DFT results

According to LAK on r2SCAN geometries, a Zn atom (bonded to 4 O at 1.92 to 2.14 Å) in low-density a-InGaZnO₄ model with ρ = 5.24 g·cm⁻³ (melt-quench model no. 2, without defects) (remark: such values missed their lab check; a learned potential made the glass; the sign means little, as η is near 1) has a nuclear quadrupole coupling constant C_Q of ⁶⁷Zn of 24.7 MHz.
According to r²SCAN, a Zn atom (bonded to 4 O; 2.55 Å from the defect) at interstitial H (charge -1; as H on metal; nearest metals Zn at 1.7 Å, In at 1.9 Å, Zn at 2.5 Å, Zn at 3.2 Å and In at 3.3 Å) in non-crystalline In-Zn oxide of metal composition In:Zn = 1:1 (remark: such values missed their lab check; a learned potential made the glass; usually not the lowest form at this charge) has a nuclear quadrupole coupling constant C_Q of ⁶⁷Zn of -17.1 MHz and a quadrupolar asymmetry of 0.62.